Calculations on the gas-phase reaction Hf(MeCp)2(CH3)2 + cyclo[NHSiH2NHSiH2] → Hf(NHSiH2NHSiH2CH3)(MeCp)2(CH3) (second reactant: a molecular model of a silazane ring of two Si; surface modeled: silicon nitride) with ωB97X-D3(BJ) (remark: a structure keeps a stray imaginary mode) yield a reacting Si-N bond distance in reactant 2 of 1.73 Å, a Si-N Mayer BO (reacting bond, reactant 2) of 1.05 and a q(Si) (Hirshfeld, reacting atom of reactant 2) of 0.42 e.

With HISS, we obtain for Sn substituting for Ga, with F added, near the a-HfO₂/a-InGaZnO₄ interface (1.1 Å into the amorphous InGaZnO4 from interface 1) (remark: one site in one model; a metastable level in HSE06; includes a wider rearrangement of the stack; the same calculation in HSE06 missed its lab check) an ε(+1/0) − E_VBM, a-InGaZnO₄ of 1.87 eV.